Compound	Symmetry	Case	Functional	Result
Li2BeSiO4	C2221	-1.5% biaxial strain in the (001) plane, other dimensions held	PBE0@PBE	calculated band gap 8.6 eV
CoNi4Si10	Immm	-1.2% biaxial strain in the (001) plane	PBEsol	density of electronic states g(E) within roughly 0.4 eV on either side of the Fermi level 0.216 states/eV per atom; strain-induced change in total energy 3.532 meV per atom; mean in-plane stress σ∥ (positive = tensile) -3.729 GPa